With r2SCAN, we obtain for Hf2ReZn [Fm-3m, No. 225] a bulk modulus of 170 GPa. With r2SCAN+rVV10 with HSE06 band edges, we obtain for the fcc Pt (111)/hexagonal PbI2 (0001) contact (remark: this method failed a lab check: a barrier's change between two metals on one substrate) an electron barrier of 0.397 eV and a hole barrier of 1.80 eV.